- Cu4NaS4 (#164): r²SCAN magnetization M 0.00 μB per atom
- BeGeP2 (I-42d), carriers: holes: HSE HSE06 hole effective mass along the lightest direction 0.43 m_0, largest principal hole effective mass (HSE06) 0.47 m_0, assured m*_DOS,h (HSE06) 0.63 m_0, hole Fermi surface complexity factor (HSE06) 1.7, assured HSE06 complexity factor for holes 1.7, minimum vertical separation between the two highest valence bands near the VBM (HSE06) 0.02 eV